First-principles data

[DFT-r2SCAN] VMoNiIr (No. 47): states at the Fermi level = 0.59 per eV per atom
[DFT-r2SCAN] Ag2In2Bi (No. 127): states at the Fermi level = 0.37 per eV per atom